Simulation summary

| Formula | Symmetry | Method | Theoretical band gap Eg [eV] |
|---|---|---|---|
| GaAl3PSb3 | Cm | hybrid DFT (HSE06) | 1.15 |
| CdZnSnGeO6 | R3 | DFT-PBEsol | 1.46 |